Simulation summary

PBEsol gives InAl3C3 in P-6m2 (+1.5% [1-100] uniaxial strain) a theoretical band gap of 0.00 eV.
WC predicts that Na6CSe in Pmmm (at the lattice parameters of Na6CS) has a density of states within about 0.2 eV of the Fermi level of 0.279 states/eV per atom.
PBE+U gives Be3Gd2Zn3Sb3 in P-62m a net moment of 0.00 μB/atom.
SevenNet-l3i5 (machine-learned potential) predicts that Zr3Fe6Sn2C in P-3m1 has an energy of formation of 0.06 eV/atom.
LDA predicts that a two-dimensional (2D) nanosheet of V2Se3S has a density of states within about 0.2 eV of the Fermi level of 0.696 states/eV per atom, a spin polarisation near the Fermi level of -19.12 % and a largest spin moment on one atom of 0.470 μB.
PBE gives Ba3Ti3O8 in C2/m (+1% [100] uniaxial strain) a density of states within about 0.4 eV of the Fermi level of 0.307 states/eV per atom, a spin polarisation near the Fermi level of 44.70 %, a largest spin moment on one atom of 0.501 μB, an energy relative to the unstrained cell of 0.801 meV/atom and a uniaxial stress, positive in tension of 1.796 GPa.
PBE predicts that Mo4RuCo in R-3m (remark: doubtful: it includes the strain energy of another functional's geometry) has an energy of formation of 0.68 eV/atom.
PBEsol predicts that GeSiO4 in C222_1 (+1% [001] uniaxial strain) has a longest distance from O to its first shell of neighbours of 1.742 Å and a mean transverse strain of -0.030 %.
PBE gives LaOs2Si2 in I4/mmm a volume of 18.0 Å³/atom.
PET-OMat-S (machine-learned potential) predicts that hexagonal-diamond Ge in P63/mmc has a lowest optical phonon at the zone centre (negative if imaginary) of 50.34 cm⁻¹.
GW (G0W0 from PBE) gives ScBiO2Te in I4mm ((110) plane strained biaxially by -3%, remaining dimensions unchanged) a theoretical band gap of 1.65 eV.
r2SCAN gives SnGe in Imm2 (under biaxial strain of +1% in the (010) plane) a lattice constant a of 4.364 Å, a lattice constant b of 4.310 Å, a lattice constant c of 31.09 Å, a density of 5.433 g/cm³, a mean distance to the nearest neighbour of 2.632 Å and a shortest distance from Ge to its first shell of neighbours of 2.550 Å.
GFN1-xTB (tight binding) gives AlGa3N4 in P3m1 (-1.5% [11-20] uniaxial strain) a volume of 12.7 Å³/atom.
HSE06 gives PrBiS2Cl2 in P4mm a net moment of 0.33 μB/atom.
rev-vdW-DF2 predicts that Ge4SSe3 in Pm (-1% biaxial strain in the (001) plane) has a mean electron mass of 0.24 m_e.
HSE06 gives WTi3O8 in C2/m (under biaxial strain of +2% in the (001) plane) a largest spin moment on one atom of 1.091 μB.
PBE gives Hf5TaC4 in P-3m1 a theoretical band gap of 0.00 eV.
PBEsol predicts that KLaSiS4 in P2_1/m (under biaxial strain of +2.4% in the (001) plane) (remark: doubtful) has a hole mass (harmonic mean over directions) of 0.736 m_e.
PET-OMat-S (machine-learned potential) predicts that 2H-SiC in P63mc (+1.5% biaxial strain in the (0001) plane, other dimensions held) has an energy relative to the unstrained cell of 8.392 meV/atom and a mean in-plane stress, positive in tension of 8.263 GPa.
PET-OMat-S+D3(BJ) (machine-learned potential) predicts that a sheet of HfS2 (remark: without LO-TO splitting) has a top optical phonon of 320 cm-1.
PET-OMAD-S (machine-learned potential) gives Ti2HfMoC4 in C2/m (-1.2% uniaxial strain along [010]) a volume of 10.4 Å³/atom.
PBEsol gives a two-dimensional (2D) nanosheet of Bi2SSe2 a theoretical band gap of 0.84 eV.
PBE+D3(BJ) predicts that W2V2S7Se in Pm has a net moment of 0.12 μB/atom.
PBEsol+U predicts that SrCdZnAs2 in P3m1 (+3% biaxial strain in the (0001) plane) has a lowest optical phonon at the zone centre (negative if imaginary) of 59.69 cm⁻¹.
r2SCAN predicts that In3As2Sb in Imm2 has a volume of 30.6 Å³/atom.
PBE gives HfPtSi in Pnma a bulk modulus of 191 GPa.
LDA gives a sheet of In2TeSe (+1% biaxial strain in its plane) a mean electron mass of 0.37 m_e.
PBE predicts that a two-dimensional (2D) nanosheet of HfSnSSe3 (both in-plane lattice constants changed by +1.5%) (remark: doubtful) has an electron affinity of 5.77 eV.
PBE+U predicts that CrAl3O6 in R3 (at 1.5 GPa) has a net moment of 0.30 μB/atom.
rev-vdW-DF2 gives SnMoTe4 in P3m1 a volume of 28.3 Å³/atom.
MS2 predicts that a two-dimensional (2D) nanosheet of WZrS4 has a density of states within about 0.2 eV of the Fermi level of 0.574 states/eV per atom.
optB86b-vdW gives TcO2 in I4_1/amd a density of states within about 0.2 eV of the Fermi level of 0.834 states/eV per atom and an energy relative to the P21/c structure of 326.8 meV/atom.